With r2SCAN molecular dynamics, we obtain for the recoil ejection of Mo from the surface of initially clean Mo(110) with 4.8 H atoms added per nm² (kick along the outward normal to the Mo atom, which has 10 Mo-Mo and 2 Mo-H bonds to the surface and lies 1.10 Å below the highest atom, 0.84 nm² cell at 0 K) (remark: not checked against measurements) an outward kinetic energy left to the Mo once it has escaped (estimated after a recoil of 8.122 eV) of 0.30 eV and an outward kinetic energy left to the Mo once it has escaped (estimated after a recoil of 10.78 eV) of 3.04 eV.